Calculated properties

We ran r²SCAN+rVV10 on the (100) surface of ErCoO3 (Pnma) (no spin) and found that its surface formation energy is 2.22 J m⁻².
We ran r2SCAN on the (221̄) Ta₂SrH₆ surface (Cc) (remark: perhaps lowered by a distortion) and found that its surface formation energy is 1.12 J m⁻².
We ran r2SCAN on the (311) surface of LiAl2O4 (Fd-3m) and found that its surface formation energy is 1.09 J m⁻².
We ran r2SCAN on the (10-11) surface of Cs6Ba2CaI12 (R-3) and found that its surface formation energy is 0.11 J m⁻².
We ran r2SCAN on the (101) PtRh₂Zr surface (P4/mmm) and found that its surface formation energy is 2.47 J m⁻².
We ran r²SCAN+rVV10 on the (0001) Mo₄MnCoNiB₇N₇S₈Cl₆ surface (P3̄) and found that its surface formation energy is 0.11 J m⁻².
When the (010) S surface (C2/c) is calculated with r²SCAN+D4, the surface formation energy is 0.09 J m⁻².
We ran r2SCAN on the (130) V₂TiN₃ surface (Immm) and found that its surface formation energy is 1.53 J m⁻².
When the (211) Al₂Os₄TaHf surface (P4/mmm) is calculated with r2SCAN, the surface formation energy is 3.20 J m⁻².
When the (113) surface of Na3Cd4VS8 (P-4) is calculated with r²SCAN+rVV10, the surface formation energy is 0.50 J m⁻².
When the (112) surface of MgBe(SeO4)2 (P-4) is calculated with r2SCAN, the surface formation energy is 0.52 J m⁻².
When the (001) V₃O₇ surface (C2/c) is calculated with r2SCAN, the surface formation energy is 0.60 J m⁻².